Simulation summary

a-SiO<sub>2</sub> (4.1 OH/nm²), I atom (in I2Si; bonded to Si; one of 2 alike) of the adsorbed product of the step O-H* + O-SiI3* → (O)2SiI2* + HI (earlier: SiI4 binds at O-H and loses I as HI), coverage 0.69 per nm² | r2SCAN on r2SCAN+rVV10 geometries (remark: one small patch, and a learned potential made the glass; the surface is metastable, as it has a lower form; the product may have lower forms) | I Bader charge (ground state) -0.52 e | q<sub>Bader</sub>(I) with the core hole (hole charge included) 0.15 e | gain in QTAIM electron population of the adsorbate due to the core hole (exaggerates the charge transfer) 0.15 | range (max − min) of I 3d5/2 shifts over like atoms in the initial-state approximation 0.34 eV
H_i in amorphous SnO<sub>2</sub>, 156-atom sample no. 3, Fermi level at the conduction band minimum, against ½H2 | r²SCAN (remark: a learned potential made the glass; not checked against measurements; includes a lasting rearrangement of the glass) | defect formation energy at the lowest-energy site (q = -1, OH beside two trapped electrons) -0.12 eV
OH-functionalized Si(111) surface with one group bonded to each top-layer Si, band of the torsion of OH bonded to Si (2 modes per cell) at the reacting site after the step O-H* + HfCl4 → O-HfCl3* + HCl, 1.2 nm² cell | GGA-PBEsol (remark: not checked against measurements; an idealized termination; the product may have lower forms) | infrared intensity I<sub>⊥</sub> (per cell, field perpendicular to the surface plane) 0.0 km/mol
vacuum-separated Hf<sub>0.5</sub>Zr<sub>0.5</sub>O<sub>2</sub> (110) slab containing 6 cation planes and constructed from the tetragonal structure (space group P42/nmc), indexed on a 3.6 × 3.6 × 5.2 Å cell, Hf and Zr in alternate planes, with 2 HF taken up on each face per 26 Å² cell | HSE06 on r2SCAN+rVV10 geometries (remark: not checked against measurements; the bare film is only metastable; it may have no barrier to the lower form; only metastable) | E<sub>ads</sub> per HF on the clean slab (negative if exothermic) -2.252 eV
β-silicon nitride, Mg atom occupying a Si lattice site adjacent to an Al atom occupying a Si lattice site, charge 0, spin 1/2, about C1 symmetry, nucleus: N with 2 Si at 1.73 Å and 1 Mg at 2.05 Å, with the most spin | PBEsol on HSE06 geometries | a<sub>iso</sub>(¹⁴N) 8.35 MHz | axial part b of the ¹⁴N hyperfine interaction (A∥ = a<sub>iso</sub> + 2b) 17.3 MHz | ¹⁴N NQCC 1.44 MHz | site spin magnetisation (Voronoi-cell integration) 0.371 electrons
bare Mo(110), O atom (bonded to C and Hf, and to Mo of the surface; one of 3 alike) of intact adsorbed Hf(OiPr)4, coverage 0.65 per nm² | r2SCAN+rVV10 | d(O–C) 1.43 Å | d(O–Hf) 2.12 Å | O–Mo bond length to the surface 2.19 Å | height relative to the topmost heavy atom of the surface before adsorption 2.3 Å
interstitial Cu at the Σ5 (210)[001] symmetric tilt grain boundary in rock-salt TiN, one solute atom per 0.80 nm² | r²SCAN (remark: not checked against measurements) | minimum segregation energy over all sites, referenced to an interstitial site in bulk TiN (negative = attractive) -6.92 eV
amorphous In-Zn mixed oxide with a molar In-to-Zn ratio of 1:1, O atom (neighbours Zn at 1.95 Å (which has 4 O), In at 2.07 Å (5 O), In at 2.13 Å (5 O); 3.56 Å from the defect) at an O vacancy (charge 0; the missing O was bonded to 1 In and 3 Zn; nearest metals In at 1.5 Å, Zn at 1.9 Å, Zn at 2.2 Å, Zn at 2.9 Å and Zn at 3.3 Å) | LAK with a full core hole on r2SCAN geometries (remark: such values missed their lab check; a learned potential made the glass) | oxygen K-edge absorption threshold shift ΔE relative to the same atom in the absence of the defect -0.44 eV | defect-induced shift of the same atom's O K-edge absorption centroid -0.06 eV
β-gallium oxide, interstitial H atom adjacent to a missing Ga atom, on the Ga site with 4 O neighbours at a mean 1.84 Å, net spin 1 μB at charge -1 and 0 μB at charge -2, in a metastable form at charge -2 | DD-r2SCAN | (2-/-) CTL above the VBM 3.08 eV | (2-/-) CTL below the CBM 2.46 eV
4H-silicon carbide [#186], C self-interstitial adjacent to an Al atom occupying a Si lattice site, 4H polytype, charge -1, on the Si site with 4 C at 1.88 to 1.89 Å and the C site with 4 Si at 1.88 to 1.90 Å, atom: Si with 5 C at 1.85 to 1.93 Å, 1.9 Å from the defect | PBEsol ΔSCF on r2SCAN geometries (remark: such values missed their lab check; the frozen core may make Si's shifts 10 to 20% too large) | Si 2p core-level shift relative to the same site in the perfect crystal -0.58 eV | Si 2p binding energy minus its site-averaged value in the defect-free lattice -0.56 eV
germanium-I, interstitial H atom adjacent to a substitutional Si impurity, at the measured lattice, charge 0, spin 1/2, about C3v symmetry, nucleus: H with 1 Si at 1.59 Å and 1 Ge at 1.74 Å, part of the defect, 1.74 Å from the atom with the most spin | HSE06 (remark: this charge is never the stable one; probably depends on the cell's size) | ¹H Fermi contact coupling -52.1 MHz | axial component b of the ¹H hyperfine tensor (with A∥ = a + 2b) 14.4 MHz | site spin magnetisation (Voronoi-cell integration) 0.092 electrons | site-projected net spin of s character (PAW sphere) -0.013 electrons | net p-electron spin within the atom's projector augmented-wave sphere 0.008 electrons
wurtzite-type AlN with lithium substituted on 12.5% and tantalum on 12.5% of the cation sites, stress-free, one quasi-random Al36Li6Ta6N48 cell, uniform polarization reversal through the layered hexagonal structure | r2SCAN+rVV10 | mean distance moved by the anions relative to the cations 0.992 Å | effective charge of an anion over its travel -3.00 e